PET-MAD-S 1.6 (machine-learned potential) run on Cu5AuAg2In6Sn2 [Fmm2] finished: shear modulus (Hill average) = 18.82 GPa, Young's modulus (Hill average) = 51.89 GPa, highest zone-centre vibration of the computed cell = 198.7 cm⁻¹, energy of mixing from Au3AgIn3Sn and Cu3AgIn3Sn in the Pmm2 structure = 7.619 meV/atom, Poisson's ratio (Hill average) = 0.378, longitudinal speed of sound in a polycrystal = 3.264 km/s
r²SCAN run on orthorhombic cesium copper silver oxide (Cs4CuAg3O4) [Fmm2, #42] finished: shear modulus (Hill average) = 9.39 GPa, Young's modulus (Hill average) = 25.06 GPa, energy of mixing from CsAgO and CsCuO in the I4/mmm structure = -0.315 meV/atom, Poisson's ratio (Hill average) = 0.334, longitudinal speed of sound in a polycrystal = 2.710 km/s, transverse speed of sound in a polycrystal = 1.352 km/s
PET-OMat-S (machine-learned potential) run on monoclinic CoRh4PtNi2 intermetallic [Cm, #8] finished: shear modulus (Hill average) = 108.5 GPa, Young's modulus (Hill average) = 275.2 GPa, highest zone-centre vibration of the computed cell = 260.2 cm⁻¹, energy of mixing from Co5PtNi2 and Rh5PtNi2 in the Cm structure = 12.73 meV/atom, Poisson's ratio (Hill average) = 0.269, longitudinal speed of sound in a polycrystal = 5.283 km/s
r²SCAN run on rhombohedral BaSc2Ni9 intermetallic [R-3m, #166] (remark: doubtful) finished: shear modulus (Hill average) = 50.93 GPa, Young's modulus (Hill average) = 135.6 GPa, elastic constant C11 = 197.8 GPa, elastic constant C12 = 102.8 GPa, elastic constant C13 = 92.63 GPa, elastic constant C33 = 234.4 GPa
PET-OMat-S (machine-learned potential) run on tetragonal AuCu4 intermetallic [I4/m, #87] finished: shear modulus (Hill average) = 34.16 GPa, Young's modulus (Hill average) = 94.76 GPa, elastic constant C11 = 178.6 GPa, elastic constant C12 = 109.7 GPa, elastic constant C13 = 130.4 GPa, elastic constant C33 = 159.1 GPa
PET-OMat-S+D3(BJ) (machine-learned potential) run on tetragonal sodium silver chloride (NaAg2Cl3) [I4/mmm, #139] finished: shear modulus (Hill average) = 11.68 GPa, Young's modulus (Hill average) = 32.10 GPa, elastic constant C11 = 57.25 GPa, elastic constant C12 = 39.70 GPa, elastic constant C13 = 30.20 GPa, elastic constant C33 = 68.89 GPa
r²SCAN run on orthorhombic ordered MgTe0.5S0.5 [Cmmm, #65] finished: shear modulus (Hill average) = 13.26 GPa, Young's modulus (Hill average) = 36.05 GPa, Poisson's ratio (Hill average) = 0.360, longitudinal speed of sound in a polycrystal = 4.490 km/s
MACE-MPA-0 (machine-learned potential) run on MgCo5Ga4 [P4/mmm] finished: shear modulus (Hill average) = 72.46 GPa, Young's modulus (Hill average) = 187.8 GPa, elastic constant C11 = 218.7 GPa, elastic constant C12 = 122.5 GPa, elastic constant C13 = 121.7 GPa, elastic constant C33 = 208.4 GPa
Stillinger-Weber (force field) run on orthorhombic Cd4SSeTe2 [Amm2, #38] finished: shear modulus (Hill average) = 25.35 GPa, Young's modulus (Hill average) = 64.72 GPa, Poisson's ratio (Hill average) = 0.276, longitudinal speed of sound in a polycrystal = 3.808 km/s, transverse speed of sound in a polycrystal = 2.117 km/s, elastic Debye temperature = 226.1 K
MACE-MPA-0 (machine-learned potential) run on monoclinic La6As2SbBi2P [C2/m, #12] finished: shear modulus (Hill average) = 33.64 GPa, Young's modulus (Hill average) = 83.29 GPa, highest zone-centre vibration of the computed cell = 193.2 cm⁻¹, energy of mixing from La6As2SbBi3 and La6As2SbP3 in the C2/m structure = 13.38 meV/atom, Poisson's ratio (Hill average) = 0.238, longitudinal speed of sound in a polycrystal = 3.849 km/s
SevenNet-0 (machine-learned potential) run on orthorhombic magnesium zinc cadmium oxide (Mg2Zn2CdO5) [Imm2, #44] finished: shear modulus (Hill average) = 36.96 GPa, Young's modulus (Hill average) = 100.1 GPa, highest zone-centre vibration of the computed cell = 545.1 cm⁻¹, energy of mixing from Mg2Zn3O5 and Mg2Cd3O5 in the Imm2 structure = 4.262 meV/atom, Poisson's ratio (Hill average) = 0.354, longitudinal speed of sound in a polycrystal = 5.918 km/s
PET-MAD-S 1.6 (machine-learned potential) run on tetragonal Cd4SeSPo2 [I-4, #82] finished: shear modulus (Hill average) = 13.12 GPa, Young's modulus (Hill average) = 35.72 GPa, highest zone-centre vibration of the computed cell = 244.1 cm⁻¹, energy of mixing from Cd2SPo and Cd2SePo in the I-42d structure = 0.260 meV/atom, Poisson's ratio (Hill average) = 0.361, longitudinal speed of sound in a polycrystal = 3.092 km/s
vdW-DF2 run on tetragonal ordered Sr0.5Ca0.5Te2 [P4/nbm, #125] finished: shear modulus (Hill average) = 16.32 GPa, Young's modulus (Hill average) = 41.76 GPa, elastic constant C11 = 51.49 GPa, elastic constant C12 = 39.94 GPa
PET-MAD-S 1.6 (machine-learned potential) run on tetragonal calcium indium antimonide (Ca4InSb) [P4/mmm, #123] finished: shear modulus (Hill average) = 18.20 GPa, Young's modulus (Hill average) = 45.91 GPa, elastic constant C11 = 51.04 GPa, elastic constant C12 = 27.64 GPa, elastic constant C13 = 16.31 GPa, elastic constant C33 = 65.70 GPa
PET-OMat-S (machine-learned potential) run on tetragonal HfPtPd2 intermetallic [I4/mmm, #139] finished: shear modulus (Hill average) = 77.46 GPa, Young's modulus (Hill average) = 204.0 GPa, elastic constant C11 = 252.5 GPa, elastic constant C12 = 164.9 GPa, elastic constant C13 = 141.8 GPa, elastic constant C33 = 268.4 GPa
EAM (force field) run on tetragonal Cu5Al4 intermetallic [I4/mmm, #139] finished: shear modulus (Hill average) = 64.94 GPa, Young's modulus (Hill average) = 172.6 GPa, elastic constant C11 = 300.4 GPa, elastic constant C12 = 71.87 GPa, elastic constant C13 = 145.1 GPa, elastic constant C33 = 196.2 GPa
MACE-MPA-0 (machine-learned potential) run on triclinic strontium iridium bismuth oxide (Sr2IrBiO6) [P-1, #2] (remark: not the ground state; doubtful) finished: shear modulus (Hill average) = 31.60 GPa, Young's modulus (Hill average) = 86.93 GPa, highest zone-centre vibration of the computed cell = 567.8 cm⁻¹, Poisson's ratio (Hill average) = 0.376, longitudinal speed of sound in a polycrystal = 4.572 km/s, transverse speed of sound in a polycrystal = 2.040 km/s
PET-OMat-S (machine-learned potential) run on tetragonal copper indium aluminum selenide (Cu2InAlSe4) [I-42m, #121] finished: shear modulus (Hill average) = 23.75 GPa, Young's modulus (Hill average) = 62.79 GPa, elastic constant C11 = 78.41 GPa, elastic constant C12 = 51.02 GPa, elastic constant C13 = 48.17 GPa, elastic constant C33 = 77.01 GPa
SevenNet-l3i5 (machine-learned potential) run on tetragonal scandium aluminum indium silicide (Sc4AlInSi4) [P4/m, #83] finished: shear modulus (Hill average) = 40.36 GPa, Young's modulus (Hill average) = 105.3 GPa, highest zone-centre vibration of the computed cell = 401.0 cm⁻¹, energy of mixing from Sc2AlSi2 and Sc2InSi2 in the P4/mbm structure = 2.269 meV/atom, Poisson's ratio (Hill average) = 0.304, longitudinal speed of sound in a polycrystal = 6.008 km/s
rVV10 run on tetragonal ordered Mg0.5Cd0.5S [P-4m2, #115] finished: shear modulus (Hill average) = 17.51 GPa, Young's modulus (Hill average) = 47.59 GPa, energy of mixing from CdS and MgS in the F-43m structure = 1.073 meV/atom, Poisson's ratio (Hill average) = 0.359, longitudinal speed of sound in a polycrystal = 4.832 km/s, transverse speed of sound in a polycrystal = 2.265 km/s
PET-OMAD-S (machine-learned potential) run on monoclinic La2Lu2Te2SeS [P2/m, #10] finished: shear modulus (Hill average) = 20.10 GPa, Young's modulus (Hill average) = 54.25 GPa, highest zone-centre vibration of the computed cell = 283.1 cm⁻¹, energy of mixing from La4Te2SeS and Lu4Te2SeS in the P2/m structure = 30.71 meV/atom, Poisson's ratio (Hill average) = 0.350, longitudinal speed of sound in a polycrystal = 3.353 km/s
MACE-MPA-0 (machine-learned potential) run on tetragonal TiGeO4 [I41/a, #88] finished: shear modulus (Hill average) = 43.19 GPa, Young's modulus (Hill average) = 119.6 GPa, elastic constant C11 = 419.8 GPa, elastic constant C12 = 150.1 GPa, elastic constant C13 = 105.8 GPa, elastic constant C33 = 172.0 GPa
PET-OMat-S (machine-learned potential) run on monoclinic Pd5Zn6 intermetallic [C2/m, #12] finished: shear modulus (Hill average) = 33.84 GPa, Young's modulus (Hill average) = 92.43 GPa, Poisson's ratio (Hill average) = 0.365, longitudinal speed of sound in a polycrystal = 4.179 km/s, transverse speed of sound in a polycrystal = 1.924 km/s, elastic Debye temperature = 260.2 K
GGA-PBEsol run on monoclinic Mg6TeSe5 [C2/m, #12] finished: shear modulus (Hill average) = 41.34 GPa, Young's modulus (Hill average) = 101.3 GPa, highest zone-centre vibration of the computed cell = 321.1 cm⁻¹, energy of mixing from MgSe and MgTe in the Fm-3m structure = 16.42 meV/atom, Poisson's ratio (Hill average) = 0.225, longitudinal speed of sound in a polycrystal = 5.162 km/s